When an O atom (bonded to 2 Ga and 1 Zn; 3.58 Å from the defect) at interstitial H (charge -1; as a hydroxyl; nearest metals Ga at 2.4 Å, Zn at 2.4 Å, Ga at 2.7 Å, Ga at 2.9 Å and Ga at 2.9 Å) in amorphous gallium-zinc oxide (2:1 Ga:Zn) is calculated with r2SCAN (remark: not checked against measurements; a learned potential made the glass; metals trap two of the electrons, and in HSE06 such forms are almost never as stable as charge +1; includes a lasting rearrangement of the glass; without the cell's charged background, about 0.2 eV higher per unit of positive charge; with the core hole its sign may differ), the O 1s binding energy shift in the initial-state approximation, relative to the O mean in the pristine film is 0.54 eV and the defect-induced initial-state shift in the O 1s binding energy of the same atom is 0.30 eV.

We ran PBEsol on wurtzite-type Al0.75Sc0.25N containing O at 6.25% of anion sites and charge-balancing cation vacancies at 2.08% of cation sites ((0001) film, biaxial strain ε = +3%, one Al35Sc12N45O3 quasirandom cell, no domain walls) (remark: the same calculation in r2SCAN+rVV10 missed its lab check) and found that its piezoelectric strain coefficient d33,f of a clamped thin film, normal to the film plane is 21.12 pm/V.

We ran HSE06 on O vacancy with added F near the amorphous Al2O3/amorphous InGaZnO4 interface (6.6 angstroms inside the InGaZnO4 (amorphous) from interface 2) (remark: one site in one model; shallow levels aren't counted) and found that its stable charge state q for any EF in the a-InGaZnO4 gap is 1 e.

When the bond scission of adsorbed Al(CH3)I2 that gives AlI2* and CH3* on the Al-terminated (110) surface of Al3Ta is calculated with harmonic transition-state theory on RPBE//rev-vdW-DF2 (remark: the saddle has no imaginary mode on a rigid slab), the log10(kf/s⁻¹) at 200 °C is 5.5, the log10(kf/s⁻¹) at 300 °C is 6.7, the log10(kf/s⁻¹) at 400 °C is 7.6, the base-10 logarithm of the per-site reverse rate constant in s⁻¹ at 300 °C and unit coverages is 8.9 and the log₁₀ of the surface reaction probability per collision from the gas phase at 300 °C is -1.1.

We ran r2SCAN+rVV10 on Sn adatom on free-standing 1H-MoS2 monolayer with a Mo monovacancy (adsorption geometry, 80-atom sheet under periodic boundary conditions) and found that its ε_HOMO relative to E_vac on the atom's side is -5.47 eV and its E_LUMO − E_vac (atom side) is -5.08 eV.

When the reaction SiH3SiHSiH3* → SiH3SiH* + SiH3* on Si-terminated IrSi(011) (axes b < a < c) is calculated with rev-vdW-DF2 (remark: this method missed its lab check; an adsorbate has partly split), the activation energy from the adsorbed reactant is 0.44 eV.

When a Cd substitutional in silicon (ground-state configuration in each charge state) is calculated with r2SCAN (remark: the spin is unsure), the defect relaxation volume for q = 0 is 10.1 Å³, the formation energy sensitivity to equibiaxial tensile strain in the (001) plane for the defect with charge 0, ∂E_form/∂ε is -77 meV/%, the rate of change of the formation energy with uniaxial-stress tensile strain along [110], q = 0, lowest value over orientations is -50 meV/% and the rate of change of the formation energy with uniaxial-stress tensile strain along [110], q = 0, highest value over orientations is -23 meV/%.

When Ta(NMe2)5 adsorbed on hydroxylated bixbyite Y2O3(111), with 3.1 bridging OH per nm² (molecularly adsorbed at 0.52 per nm²) is calculated with r2SCAN+rVV10, the distortion energy of the surface on adsorption is 0.65 eV, the distortion energy of the adsorbate, E_dist,ads is 1.59 eV, the interaction energy between the deformed adsorbate and the deformed surface is -3.45 eV and the change in nonlocal dispersion energy on adsorption is -0.94 eV.

When flake-C13 adsorbed on Mo(321) (flake-C13: three fused rings of six bare carbon atoms, around one that they share) is calculated with rev-vdW-DF2, the net QTAIM charge on the adsorbate is -4.16 e, the Δφ on adsorption at 1.67 nm² per adsorbate is 0.24 eV and the highest harmonic vibrational frequency of the adsorbate is 1338 cm⁻¹.

When the reaction SiHCl3 → SiHCl2* + Cl* (opening one of the surface's Si-Ge bonds) on Si0.5Ge0.5(100)-(2×1), with one Cl on each dimer atom (1.22 nm² cell) is calculated with r2SCAN+rVV10 (remark: this method missed its lab check on barriers; a lower path may exist; one random arrangement of the alloy), the activation energy Ea referenced to the adsorbed state is 2.71 eV and the ETS relative to the separated reactants is 2.43 eV.

When scandium-doped ZrO2, antipolar orthorhombic phase (Pbca), 6.25% of cation sites doped, 1.56% of oxygen sites vacant as compensation (in-plane cell vectors of the polar phase's (111) plane scaled by 0% biaxial strain, own orientation of lowest energy, one special quasi-random Zr30Sc2O63 cell) is calculated with PBEsol (remark: not checked against measurements), the pseudocubic short-axis length is 5.026 Å, the intermediate pseudocubic lattice constant is 5.091 Å and the maximum pseudocubic lattice parameter is 5.238 Å.

When an O atom (bonded to 2 In, 1 Ga and 1 Zn; to 2 In and 1 Ga without the defect; 2.77 Å from the defect) at interstitial H (charge +1; as a hydroxyl; nearest metals Zn at 2.5 Å, In at 2.7 Å, Zn at 2.7 Å, In at 2.8 Å and Zn at 2.8 Å) in amorphous In-Ga-Zn oxide (In:Ga:Zn = 3:1:1) is calculated with r2SCAN (remark: such values missed their lab check; a learned potential made the glass), the ¹⁷O C_Q is 2.86 MHz and the electric-field-gradient (EFG) asymmetry η is 0.48.